DFT results

| Compound | Symmetry | Functional | Result |
|---|---|---|---|
| monoclinic Li3Mg2USe6 | C2/m, monoclinic | r²SCAN | shortest Mg–Se bond length 2.75 angstrom; shortest U–Se bond length 2.75 angstrom; shortest Li–Se bond length 2.77 angstrom |
| triclinic C11H16BrClNOPt | P-1, triclinic | r2SCAN+rVV10 | shortest H–C bond length 1.08 angstrom; shortest N–C bond length 1.33 angstrom; shortest C–O bond length 1.36 angstrom; shortest C–Br bond length 1.89 angstrom; shortest Pt–C bond length 2.01 angstrom; shortest Pt–Cl bond length 2.37 angstrom |
| orthorhombic SrPdZn4 | Pmma, orthorhombic | r²SCAN | shortest Pd–Zn bond length 2.44 angstrom; minimum Zn–Zn interatomic distance 2.73 angstrom; shortest Sr–Pd bond length 2.97 angstrom |
| triclinic SrAg2NpCl8 | P-1, triclinic | r2SCAN+U | shortest Ag–Cl bond length 2.49 angstrom; shortest Np–Cl bond length 2.60 angstrom; shortest Sr–Cl bond length 2.85 angstrom |
| monoclinic Li3U2PuS6 | C2/m, monoclinic | r²SCAN | shortest Li–S bond length 2.73 angstrom; shortest U–S bond length 2.78 angstrom; shortest Pu–S bond length 2.81 angstrom |
| triclinic In4Sn4Bi3 | P-1, triclinic | r2SCAN+rVV10 | minimum In–In interatomic distance 2.98 angstrom; shortest In–Sn bond length 2.99 angstrom; shortest In–Bi bond length 3.12 angstrom; shortest Sn–Bi bond length 3.12 angstrom |
| hexagonal Sc6PdSi2 | P-62m, hexagonal | r²SCAN | shortest Sc–Pd bond length 2.73 angstrom; shortest Sc–Si bond length 2.79 angstrom |
| Sc4Rh5Al | P4/mmm | r²SCAN | shortest Rh–Al bond length 2.65 angstrom; shortest Sc–Rh bond length 2.76 angstrom |
| Li3CuFe2O6 | C2/m | r2SCAN+U | shortest Cu–O bond length 2.01 angstrom; shortest Fe–O bond length 2.02 angstrom; shortest Li–O bond length 2.06 angstrom |
| triclinic Zn2Ga4Al5 | P-1, triclinic | r²SCAN | minimum Ga–Ga interatomic distance 2.63 angstrom; shortest Zn–Ga bond length 2.67 angstrom; shortest Zn–Al bond length 2.68 angstrom; shortest Ga–Al bond length 2.73 angstrom |
| AuTa2Se6 | C2/m | r2SCAN+rVV10 | shortest Au–Se bond length 2.52 angstrom; shortest Ta–Se bond length 2.61 angstrom |
| monoclinic europium(III) tungstate | C2/c, monoclinic | r²SCAN | shortest W–O bond length 1.75 angstrom; shortest Eu–O bond length 2.36 angstrom |
| orthorhombic ErSnGe | Cmcm, orthorhombic | r²SCAN | minimum Ge–Ge interatomic distance 2.63 angstrom; minimum Sn–Sn interatomic distance 2.92 angstrom; shortest Er–Ge bond length 3.00 angstrom |
| rhombohedral K2Ca(SeO3)2 | R-3m, rhombohedral | r²SCAN | shortest Se–O bond length 1.70 angstrom; shortest Ca–O bond length 2.35 angstrom; shortest K–O bond length 2.83 angstrom |
| orthorhombic Ca2GeSe4 | Ama2, orthorhombic | r2SCAN+rVV10 | shortest Ge–Se bond length 2.35 angstrom; shortest Ca–Se bond length 2.85 angstrom |
| Sc8GeAs5 | I-4 | r²SCAN | shortest Sc–Ge bond length 2.71 angstrom; shortest Sc–As bond length 2.72 angstrom |